Computed values

crystal  symmetry  functional  remark  enthalpy of mixing ΔH_mix from the Cmcm end members ScSi and ScGe [meV/atom]
monoclinic Sc4SiGe3  Cm  rSCAN  doubtful: it includes the strain energy of another functional's geometry  6.001